{"compound": "amorphous SiO2 with 4.1 Si-CH3 per nm²", "system": "one impact of a neutral 25 eV Kr atom, incident along the normal, on a line that passes 0.98 Å from H 1.2 Å above the top and 1.54 Å from H 1.4 Å above the top, slab at 0 K", "method": "r2SCAN molecular dynamics", "remark": "the total energy wasn't well conserved; the error in the total energy is over a tenth of the energy lost; one trajectory, not a mean; a learned potential made the glass", "kinetic energy of the atoms that stay (at the run's end, after 678 fs) [eV]": 4.70, "gain in potential energy (at the run's end, after 678 fs) [eV]": 4.04, "energy carried off by the damping that stands for the surrounding solid (at the run's end, after 678 fs) [eV]": 16.85}